First-principles data

Cs2LiInF6 [#225] was studied in HSE06, of the electrons alone, at long wavelengths, where its birefringence equals 0.000 and its refr. index equals 1.510.